First-principles data

1. Si–Al–La–O–N glass (26.6 at.% Si, 11.1 at.% Al, 3.3 at.% La, 27.8 at.% O and 31.3 at.% N): r2SCAN+U with HSE06's shift (remark: a learned potential made the glass) calculated Tauc bandgap E_g 4.868 eV, real part of the refractive index at 633 nm 1.874